DFT results

| crystal | symmetry | case | functional | isotropic ¹⁷O hyperfine coupling a [MHz] | axial ¹⁷O hyperfine coupling b (A∥ = a + 2b) [MHz] | quadrupole coupling eQVzz/h of ¹⁷O [MHz] | net spin on the atom (in its Voronoi cell) [electrons] |
|---|---|---|---|---|---|---|---|
| α-alumina | R-3c | hydrogen–calcium defect pair (H_i–Ca_Al), charge +2, spin 1, about C1 symmetry, nucleus: O with 3 Al at 1.86 to 1.94 Å and 1 Ca at 2.15 Å, 2.15 Å from the atom with the most spin | PBEsol on HSE06 geometries | -22.1 | -28.0 | -4.65 | 0.347 |